Simulation summary

a-SiO2 (4.1 OH/nm²), surface O atom (bonded to Si, and to Mg of the adsorbate; 2.0 Å below the adsorbate-free surface's top heavy atom) beside the adsorbed product of the step O-H* + O-Mg(C5H5)* → (O)2Mg* + CpH (earlier: MgCp2 binds at O-H and loses Cp as CpH), coverage 0.69 per nm² by HSE06 ΔSCF on r2SCAN+rVV10 geometries (remark: its lab check passed, but had no case like this; one small patch, and a learned potential made the glass; the surface is metastable, as it has a lower form; the product may have lower forms) => core-level O 1s binding energy (from the vacuum level of the adsorbate-free surface, calibrated to one measured line) 535.88 eV, core-level O 1s binding-energy shift (relative to the substrate's own line) -2.29 eV
a-Al2O3 (7.2 OH/nm²), surface O atom (bonded to 2 H and Al; donating an H bond to I; 0.1 Å below the adsorbate-free surface's top heavy atom) beside reacted HI (split into I (with no bond to the surface) and H (on O)), coverage 0.90 per nm² by HSE06 ΔSCF on r2SCAN+rVV10 geometries (remark: its lab check passed, but had no case like this; one small patch, and a learned potential made the glass; the surface is metastable, as it has a lower form; other products may be lower) => core-level O 1s binding energy (from the vacuum level of the adsorbate-free surface, calibrated to one measured line) 539.42 eV, core-level O 1s binding-energy shift (relative to the substrate's own line) 3.43 eV